DFT results

C10H22N4O8 (#1)
functional: r2SCAN+rVV10 shifted to the HSE06 gap
refractive index at long wavelengths: 1.63
electronic permittivity: 2.65
refractive index at 589 nm: 1.65
birefringence at long wavelengths: 0.239
birefringence at 589 nm: 0.264
Abbe number: 37

CsThBS4 (#11)
functional: r2SCAN+rVV10 shifted to the HSE06 gap
refractive index at long wavelengths: 2.31
electronic permittivity: 5.34
refractive index at 589 nm: 2.42
birefringence at long wavelengths: 0.105
birefringence at 589 nm: 0.139
Abbe number: 16

SnPo (R3m)
functional: r2SCAN+rVV10 shifted to the HSE06 gap
refractive index at long wavelengths: 8.22
electronic permittivity: 67.6
refractive index at 589 nm: 2.95
birefringence at long wavelengths: 0.124
birefringence at 589 nm: 0.463
onset of direct absorption at 1 per μm: 0.22 eV

C3H9NO3S (#19)
functional: r2SCAN+rVV10 shifted to the HSE06 gap
refractive index at long wavelengths: 1.58
electronic permittivity: 2.51
refractive index at 589 nm: 1.60
birefringence at long wavelengths: 0.018
birefringence at 589 nm: 0.018
Abbe number: 77

Na3TlRh2O6 (C2/m)
functional: r2SCAN shifted to the HSE06 gap
refractive index at long wavelengths: 2.33
electronic permittivity: 5.41
refractive index at 589 nm: 2.48
birefringence at long wavelengths: 0.388
birefringence at 589 nm: 0.503
Abbe number: 9.9

Pr2(C2O4)(HPO3)2·4H2O (#2)
functional: r2SCAN shifted to the HSE06 gap
refractive index at long wavelengths: 1.58
electronic permittivity: 2.51
refractive index at 589 nm: 1.60
birefringence at long wavelengths: 0.100
birefringence at 589 nm: 0.106
Abbe number: 61

SnH2F2 (#4)
functional: r2SCAN+rVV10 shifted to the HSE06 gap
refractive index at long wavelengths: 1.70
electronic permittivity: 2.88
refractive index at 589 nm: 1.74
birefringence at long wavelengths: 0.066
birefringence at 589 nm: 0.074
Abbe number: 24

La3BiO4Cl4 (#38)
functional: r2SCAN shifted to the HSE06 gap + SOC
refractive index at long wavelengths: 2.07
electronic permittivity: 4.28
refractive index at 589 nm: 2.12
birefringence at long wavelengths: 0.068
birefringence at 589 nm: 0.075
Abbe number: 29

Ba3PbCl4F4 (P4mm)
functional: r2SCAN shifted to the HSE06 gap + SOC
refractive index at long wavelengths: 1.80
electronic permittivity: 3.24
refractive index at 589 nm: 1.83
birefringence at long wavelengths: 0.023
birefringence at 589 nm: 0.026
Abbe number: 33

Na2BeH4 (#62)
functional: r2SCAN shifted to the HSE06 gap
refractive index at long wavelengths: 1.66
electronic permittivity: 2.77
refractive index at 589 nm: 1.70
birefringence at long wavelengths: 0.012
birefringence at 589 nm: 0.013
Abbe number: 29

Na2CrH2F8 (C2/m)
functional: r2SCAN+U shifted to the HSE06 gap
refractive index at long wavelengths: 1.49
electronic permittivity: 2.22
refractive index at 589 nm: 1.51
birefringence at long wavelengths: 0.058
birefringence at 589 nm: 0.070
Abbe number: 37

Cs5AsP4S12 (#84)
functional: r2SCAN+rVV10 shifted to the HSE06 gap
refractive index at long wavelengths: 2.18
electronic permittivity: 4.77
refractive index at 589 nm: 2.31
birefringence at long wavelengths: 0.060
birefringence at 589 nm: 0.096
Abbe number: 12

La3Sb5O12 (#217)
functional: r2SCAN shifted to the HSE06 gap
refractive index at long wavelengths: 2.08
electronic permittivity: 4.34
refractive index at 589 nm: 2.15
Abbe number: 21
onset of direct absorption at 1 per μm: 4.31 eV
calculated onset above band gap: 0.00 eV

Ca2Cr2O7 (#12)
functional: r2SCAN+U shifted to the HSE06 gap
refractive index at long wavelengths: 2.30
electronic permittivity: 5.27
refractive index at 589 nm: 3.10
birefringence at long wavelengths: 0.841
birefringence at 589 nm: 2.328
onset of direct absorption at 1 per μm: 2.22 eV

RuSe2 (Pa-3)
functional: r2SCAN shifted to the HSE06 gap
refractive index at long wavelengths: 3.79
electronic permittivity: 14.4
refractive index at 589 nm: 4.54
onset of direct absorption at 1 per μm: 1.84 eV
calculated onset above band gap: 0.58 eV
onset of direct absorption at 10 per μm: 2.40 eV

RbLiFe2Cl6 (#1)
functional: r2SCAN+U+rVV10 shifted to the HSE06 gap
refractive index at long wavelengths: 1.70
electronic permittivity: 2.90
refractive index at 589 nm: 1.73
birefringence at long wavelengths: 0.025
birefringence at 589 nm: 0.029
Abbe number: 34

WN2 (#227)
functional: r2SCAN shifted to the HSE06 gap
refractive index at long wavelengths: 2.77
electronic permittivity: 7.67
refractive index at 589 nm: 3.49
onset of direct absorption at 1 per μm: 1.41 eV
calculated onset above band gap: 0.01 eV
onset of direct absorption at 10 per μm: 1.84 eV

NaBiCd2F8 (#139)
functional: r2SCAN shifted to the HSE06 gap
refractive index at long wavelengths: 1.64
electronic permittivity: 2.68
refractive index at 589 nm: 1.65
birefringence at long wavelengths: 0.011
birefringence at 589 nm: 0.012
Abbe number: 48

alpha-Lu2Si2O7
functional: r2SCAN shifted to the HSE06 gap
refractive index at long wavelengths: 1.79
electronic permittivity: 3.22
refractive index at 589 nm: 1.81
birefringence at long wavelengths: 0.028
birefringence at 589 nm: 0.029
Abbe number: 67
observed: Lu2Si2O7 (C2/m): refractive index 1.74 (Ce-doped)

BaSrMgBi2 (#36)
functional: r2SCAN+rVV10 shifted to the HSE06 gap
refractive index at long wavelengths: 3.27
electronic permittivity: 10.7
refractive index at 589 nm: 4.22
birefringence at long wavelengths: 0.058
birefringence at 589 nm: 0.169
onset of direct absorption at 1 per μm: 1.01 eV

CoAsP (P21)
functional: r2SCAN shifted to the HSE06 gap
refractive index at long wavelengths: 4.86
electronic permittivity: 23.6
refractive index at 589 nm: 5.01
birefringence at long wavelengths: 0.316
birefringence at 589 nm: 0.195
onset of direct absorption at 1 per μm: 0.89 eV

Ho2ZrS5 (Pnma)
functional: r2SCAN shifted to the HSE06 gap
refractive index at long wavelengths: 2.81
electronic permittivity: 7.91
refractive index at 589 nm: 3.06
birefringence at long wavelengths: 0.067
birefringence at 589 nm: 0.100
onset of direct absorption at 1 per μm: 2.51 eV

Rb3Al2P3 (P21/m)
functional: r2SCAN+rVV10 shifted to the HSE06 gap
refractive index at long wavelengths: 2.43
electronic permittivity: 5.92
refractive index at 589 nm: 2.66
birefringence at long wavelengths: 0.141
birefringence at 589 nm: 0.200
onset of direct absorption at 1 per μm: 2.50 eV

Rb3PrAc2Se6 (#12)
functional: r2SCAN+rVV10 shifted to the HSE06 gap
refractive index at long wavelengths: 2.19
electronic permittivity: 4.81
refractive index at 589 nm: 2.32
birefringence at long wavelengths: 0.105
birefringence at 589 nm: 0.140
Abbe number: 12